Computed values

Compound  System  Functional  Remark  Quadrupole coupling C_Q of ¹⁷O [MHz]
reduced-density amorphous InGaZnO$_{4}$ (ρ = 4.75 g cm⁻³)  O atom (bonded to 2 In and 1 Ga at 1.85 to 2.17 Å), no defects, quench #8  HSE06 on r2SCAN geometries  such values missed their lab check; a learned potential made the glass  5.99